crystal & space group & system & theory & result \\
\hline
W$_3$CaO$_9$ & P2$_1$/m & (20-3) slab & r2SCAN meta-GGA & surface energy 1.07 J/m2 \\
Th$_3$Cr$_2$N$_6$ & I4/mmm & (001) slab & r2SCAN meta-GGA & work function 2.76 eV \\